First-principles data

Task: estimate the MACE-MPA-0+D3(BJ) (machine-learned potential) result for Na4RuIrO6 in C2 (+0.5% uniaxial strain along [100]).
Answer: strain energy per atom 0.128 meV atom⁻¹ and σ_uniaxial (tensile > 0) 0.723 GPa

Task: estimate the LDA result for ScGe2SbS5 in P3m1 (remark: doubtful: it includes the strain energy of another functional's geometry).
Answer: formation energy -0.8 eV/atom

Task: estimate the PBEsol result for Ni2GeSi in P21/m (+2.4% biaxial strain in the (001) plane).
Answer: mean atomic volume 13 Å3/atom

Task: estimate the r2SCAN result for a sheet of SnTe2.
Answer: conduction band minimum below the vacuum level 5.4 eV

Q: What does LDA give for Al4TeSeS2 in P3m1?
A: The mean atomic volume is 24 Å3/atom.

Task: estimate the LDA+SOC result for Al2TeSe in R3m.
Answer: hole conductivity effective mass (directional harmonic mean) 0.291 m0

Task: estimate the r2SCAN+rVV10 result for Y2Pt2BiSb in R3m.
Answer: mean atomic volume 24 Å3/atom

Task: estimate the LDA result for CuCl2 in Pnnm (-1% biaxial strain in the (010) plane).
Answer: calculated bandgap 0.0 eV

Q: What does PET-OMAD-S+D3(BJ) (machine-learned potential) give for Sc3In2Al3N8 in Cm (Cm order with 67% unlike pairs)?
A: The bulk modulus B is 180 GPa.

Q: What does r2SCAN+rVV10 give for Ba3Fe2O5Te in P4/mmm?
A: The net magnetization is 0.9 μB/atom.

Q: What does r2SCAN give for BiAlO3 in P4mm?
A: The calculated lowest direct bandgap is 2.906 eV.

Task: estimate the PBEsol result for GeNiSi in F-43m.
Answer: formation energy -0.3 eV/atom